Q: What does r2SCAN+rVV10 give for the reaction O-Hf(NEtMe)3* + AcOH → O-Hf(NEtMe)2(OAc)* + HNEtMe (co-reactant's ligand exchange; following O-H* + Hf(NEtMe)4 → O-Hf(NEtMe)3* + HNEtMe; the grafted Hf is bonded to one O and one OH of the surface) on α-cristobalite SiO2(101) with 4.9 Q3 silanols (single Si-OH) per nm² (1.63 nm² surface cell) (remark: not checked against measurements)?
A: The E_ads before reaction (negative = bound) is -0.88 eV and the E(separated products, best site found) − E(separated reactants) is -1.25 eV.

Q: What does LAK on r2SCAN geometries give for an O atom (bonded to 2 In, 1 Ga and 1 Zn at 1.89 to 2.21 Å) in a-InGaZnO4 cooled at a rate of 270 × 10¹² K/s (defect-free, melt-quenched sample 8) (remark: such values missed their lab check; a learned potential made the glass)?
A: The ¹⁷O quadrupolar coupling constant C_Q is 2.69 MHz.

Task: estimate the transition-state theory on r2SCAN+rVV10 result for MoO2Br2 adsorbed on amorphous HfO2 surface bearing 6.7 OH groups per nm² (supercell area 1.19 nm², p_gas = 10 Pa) (remark: not checked against measurements; one patch of a glass that a learned potential made).
Answer: lg θeq for molecular adsorption at 250 °C, with no reactions considered 0.0